DFT results

| Compound | Case | Method | Remark | Initial-state Ga 1s binding energy relative to the average for gallium in the defect-free film [eV] | Initial-state Ga 1s core-level binding energy shift relative to the same atom in the defect-free structure [eV] |
|---|---|---|---|---|---|
| amorphous Ga-Zn-O with Ga:Zn = 5:1 | Ga atom (bonded to 4 O; 3.97 Å from the defect) (the higher in shift of 2 such) at an O vacancy (charge 0; the missing O was bonded to 3 Ga and 1 Zn; nearest metals Ga at 1.6 Å, Ga at 1.8 Å, Ga at 2.1 Å, Zn at 2.7 Å and Ga at 3.5 Å) | r2SCAN | not checked against measurements; a learned potential made the glass; with the core hole its sign may differ | 0.04 | -0.04 |
| amorphous Ga-Zn-O with Ga:Zn = 2:1 | Ga atom (bonded to 4 O; 3.50 Å from the defect) at interstitial H (charge +1; as a hydroxyl; nearest metals Ga at 2.4 Å, Ga at 2.5 Å, Zn at 2.5 Å, Ga at 2.6 Å and Ga at 3.4 Å) | r2SCAN | not checked against measurements; a learned potential made the glass; includes a lasting rearrangement of the glass; without the cell's charged background, about 0.2 eV higher per unit of positive charge; with the core hole its sign may differ | 0.13 | 0.06 |
| amorphous In-Ga oxide (In:Ga = 1:2) | Ga atom (bonded to 4 O; to 5 O without the defect; 1.86 Å from the defect) at an O vacancy with one H 4.3 Å away (charge +1; as H on metal; the missing O was bonded to 1 In and 2 Ga; the metals nearest to the vacant site are Ga at 1.9 Å, In at 2.0 Å, Ga at 2.3 Å, In at 2.9 Å and Ga at 3.5 Å) | r2SCAN | not checked against measurements; a learned potential made the glass; without the cell's charged background, about 0.2 eV higher per unit of positive charge; with the core hole its sign may differ | 0.83 | 1.21 |
| amorphous indium gallium zinc oxide with an atomic ratio of In:Ga:Zn = 1:4:1 | Ga atom (neighbours O at 1.87, 1.88, 1.94 and 2.22 Å; H at 1.73 Å; nearest metal Zn at 2.99 Å; 1.73 Å from the defect) at an O vacancy holding two H (charge +2; as one H on metal and a hydroxyl; the missing O was bonded to 1 In, 1 Ga and 1 Zn; nearest metals Ga at 2.0 Å, In at 2.2 Å, Zn at 2.2 Å, Ga at 3.2 Å and Ga at 3.8 Å) | r2SCAN | not checked against measurements; a learned potential made the glass; without the cell's charged background, about 0.2 eV higher per unit of positive charge; with the core hole its sign may differ | 0.67 | 0.61 |
| amorphous Ga-Zn oxide (Ga:Zn = 1:1) | Ga atom (bonded to 5 O; 3.98 Å from the defect) at an O vacancy (charge 0; the missing O was bonded to 2 Ga and 1 Zn; nearest metals Ga at 1.2 Å, Ga at 1.6 Å, Zn at 2.1 Å, Zn at 2.8 Å and Ga at 3.2 Å) | r2SCAN | not checked against measurements; a learned potential made the glass; with the core hole its sign may differ | -0.09 | 0.00 |
| amorphous In-Ga-Zn oxide (In:Ga:Zn = 2:3:1) | Ga atom (bonded to 4 O; 3.43 Å from the defect) at an O vacancy holding two H (charge +2; as one H on metal and a hydroxyl; the missing O was bonded to 1 In, 2 Ga and 1 Zn; nearest metals Ga at 1.8 Å, Ga at 2.3 Å, In at 2.4 Å, Zn at 2.8 Å and Ga at 3.4 Å) | r2SCAN | not checked against measurements; a learned potential made the glass; without the cell's charged background, about 0.2 eV higher per unit of positive charge; with the core hole its sign may differ | 0.76 | 0.21 |
| amorphous Ga$_2$O$_3$ | Ga atom (bonded to 5 O; 2.81 Å from the defect) at an O vacancy holding one H (charge -1; as H on metal; the missing O was bonded to 3 Ga; nearest metals Ga at 1.4 Å, Ga at 1.7 Å, Ga at 2.1 Å, Ga at 3.1 Å and Ga at 3.5 Å) | r2SCAN | not checked against measurements; a learned potential made the glass; metals trap two of the electrons; without the cell's charged background, about 0.2 eV higher per unit of positive charge; with the core hole its sign may differ | -0.37 | -0.23 |
| amorphous In-Ga-O with In:Ga = 1:5 | Ga atom (bonded to 4 O; to 5 O without the defect; 2.22 Å from the defect) at an O vacancy (charge +2; the missing O was bonded to 3 Ga; nearest metals Ga at 2.2 Å, Ga at 2.6 Å, Ga at 2.9 Å, Ga at 3.1 Å and Ga at 3.1 Å) | r2SCAN | not checked against measurements; a learned potential made the glass; without the cell's charged background, about 0.2 eV higher per unit of positive charge; with the core hole its sign may differ | 0.84 | 0.42 |